trigonal AgMgF6 (#163) by r2SCAN shifted to the HSE06 gap -> refractive index at 589 nm (across c) 2.21, refractive index at 589 nm (along c) 2.30
monoclinic Ca2CeZrP4 (#10) by r2SCAN shifted to the HSE06 gap -> refractive index at 589 nm (along a) 3.10, refractive index at 589 nm (along b) 3.32, refractive index at 589 nm (perpendicular to the ab plane) 3.17
tetragonal K4SI2 (#139) by r2SCAN+rVV10 shifted to the HSE06 gap -> refractive index at 589 nm (across c) 1.74, refractive index at 589 nm (along c) 1.75
triclinic CoFe2V3(PO4)6 (#1) by r2SCAN+U shifted to the HSE06 gap -> refractive index at 589 nm (at 48° from b) 2.07, refractive index at 589 nm (at 54° from c) 2.15, refractive index at 589 nm (at 29° from a) 2.26
minyulite (KAl2(PO4)2(OH)·4H2O) by r2SCAN+rVV10 shifted to the HSE06 gap -> refractive index at 589 nm (along a) 1.56, refractive index at 589 nm (along b) 1.56, refractive index at 589 nm (along c) 1.55; vs experiment: refractive index = 1.538 (minyulite, at 589 nm, greatest principal value), refractive index = 1.534 (minyulite, at 589 nm, middle principal value)
KLuMo2O8 (Pbcn) by r2SCAN shifted to the HSE06 gap -> refractive index at 589 nm (along a) 2.01, refractive index at 589 nm (along b) 2.01, refractive index at 589 nm (along c) 2.00
monoclinic Ba2Cu2PuS5 (#12) by r2SCAN shifted to the HSE06 gap -> refractive index at 589 nm (along c) 2.59, refractive index at 589 nm (perpendicular to the bc plane) 2.67, refractive index at 589 nm (along b) 2.84
orthorhombic AlOCl (#59) by r2SCAN+rVV10 shifted to the HSE06 gap -> refractive index at 589 nm (along a) 1.81, refractive index at 589 nm (along b) 1.69, refractive index at 589 nm (along c) 1.77
Tl4USe4 (C2/m) by r2SCAN+rVV10 shifted to the HSE06 gap -> refractive index at 589 nm (at 10° from a) 3.08, refractive index at 589 nm (along b) 3.10, refractive index at 589 nm (nearly perpendicular to the ab plane) 3.13
SrY2PtO6 (P21/c) by r2SCAN shifted to the HSE06 gap -> refractive index at 589 nm (perpendicular to the ab plane) 2.11, refractive index at 589 nm (along a) 2.13, refractive index at 589 nm (along b) 2.14
hexagonal BaTe (#194) by r2SCAN shifted to the HSE06 gap + SOC -> refractive index at 589 nm (across c) 2.51, refractive index at 589 nm (along c) 2.54; vs experiment: BaTe (Fm-3m): refractive index = 2.44 (at 589 nm); BaTe (cubic, Fm-3m): refractive index = 2.44 (at 589 nm, 298 K)
Cs3RbRh2O6 (C2/m) by r2SCAN+rVV10 shifted to the HSE06 gap -> refractive index at 589 nm (at 51° from c) 1.51, refractive index at 589 nm (at 38° from a) 1.99, refractive index at 589 nm (along b) 2.71